{"compound": "zinc-blende GaP", "space_group": "F-43m", "system": "Au migration by the interstitial mechanism, path: the lowest for long-range travel, charge -1", "method": "hybrid DFT (HSE06)", "remark": "a rival form or path lies close; not checked against measurements", "migration volume (positive if pressure raises the barrier) [Å^3]": -2.1, "minimum ∂E_m/∂ε_biax over orientations, (001) plane, tensile strain positive [meV/%]": -16, "dE_m/dε for in-plane biaxial strain, (001) plane (ε > 0 in tension, max. over orientations) [meV/%]": 65, "smallest signed change in migration barrier per unit tensile strain over all orientations, uniaxial stress along [110] [meV/%]": -43, "largest (most positive) strain coefficient of the migration energy among orientations, under uniaxial tension along [110] [meV/%]": 79}